formula, case, theory, remark, result
"Ru(0001)-p(2×2)-O (θ = 1/4, hcp sites)", "Ni atom (bonded to 4 C, and to 3 Ru of the surface) of intact adsorbed NiCp2, adsorption density 0.99 nm⁻²", RPBE ΔSCF on r²SCAN+rVV10 geometries, "not checked against measurements; partly dissociated, with a bond stretched by over 18%; less sure for a transition metal in a compound", E_B(Ni 2p3/2) + Φ(adsorbate-free surface) − E_B(Ni 2p3/2 of Ni bonded to 4 C in gas-phase Ni(CO)4) -4.84 eV
"clean (010) face of orthorhombic NiSi (Pnma, shortest axis b)", "surface Ni atom (bonded to 4 Si, and to Cl of the adsorbate; 0.1 Å above the adsorbate-free surface's top heavy atom) beside intact adsorbed SiCl2, adsorption density 0.89 nm⁻²", r²SCAN ΔSCF on r²SCAN+rVV10 geometries, "its lab check passed, but had no case like this; the thin slab distorts; the surface is metastable, as it has a lower form; at best metastable, as a reacted form is lower", Ni 2p3/2 binding energy shift relative to the substrate peak -0.91 eV; ΔBE_initial(Ni 2p3/2) vs. substrate peak -0.91 eV; final-state term of ΔE_B(Ni 2p3/2) relative to the substrate peak 0.00 eV
pristine nickel (111) substrate, "surface Ni atom (bonded to 9 Ni, and to N of the adsorbate; 0.1 Å above the adsorbate-free surface's top heavy atom; one of 2 alike) beside the adsorbed product of the step N2H4 → NHNH2* + H* (N2H4 dissociates at a bond to H), adsorption density 1.20 nm⁻²", r²SCAN ΔSCF on r²SCAN+rVV10 geometries, the product may have lower forms; about the mean of a spin-split line, Ni 2p3/2 binding energy shift relative to the substrate peak 0.03 eV; ΔBE_initial(Ni 2p3/2) vs. substrate peak -0.12 eV; final-state term of ΔE_B(Ni 2p3/2) relative to the substrate peak 0.15 eV